{"formula": "oxygen adsorbed on Ru(0001) after dosing 1000 L O₂ at 250 K", "xc": "kinetic Monte Carlo on r²SCAN (VASP)", "oxygen coverage [ML]": 0.75}
{"formula": "oxygen adsorbed on W(110) after dosing 3 L O₂ at 300 K", "xc": "kinetic Monte Carlo on r²SCAN (VASP)", "oxygen coverage [ML]": 0.089}